[r2SCAN+rVV10] GaInSe3 (P2_1/m, no. 11): electron effective mass m* = 0.36 m_e
[r2SCAN+rVV10 shifted to the HSE06 gap] C30H30N2O16Y2 (P-1, no. 2): photon energy at which the direct absorption coefficient reaches 1 μm⁻¹ = 4.39 eV, calculated E_onset − Eg = 0.00 eV, photon energy at which the direct absorption coefficient reaches 10 μm⁻¹ = 4.73 eV, α at 589 nm (direct transitions only) = 0.00 per μm, maximum theoretical PV efficiency for a 0.5-micrometer-thick absorber (direct absorption only) = 0.0 %